Simulation summary

## amorphous SiO2 slab bearing 4.1 OH per square nanometer of surface, band of the rock of CH3 bonded to Si (mixed with the symmetric Si-O stretch of O bonded to two Si; the 2nd highest in wavenumber of 3 such; 2 modes per cell) at the reacting site after the step O-H* + O-SiMe2(NMe2)* → (O)2SiMe2* + HNMe2 (earlier: SiMe2(NMe2)2 binds at O-H and loses NMe2 as HNMe2), 1.5 nm² per periodic cell
rev-vdW-DF2 results
remark: not checked against measurements; one small patch, and a learned potential made the glass; the product may have lower forms
infrared intensity I⊥ (per cell, field perpendicular to the surface plane): 0.4 km/mol

## otherwise H-terminated Si(110), band of the antisymmetric deformation of GeH3 bonded to Ge (2 modes per cell) at the reacting site before the step GeH3* → GeH* + H2(g) (at two bonded surface atoms (Ge-GeH3 and Ge-H)), 1.3 nm² per periodic cell
rev-vdW-DF2 results
remark: not checked against measurements
infrared intensity I⊥ (per cell, field perpendicular to the surface plane): 1.8 km/mol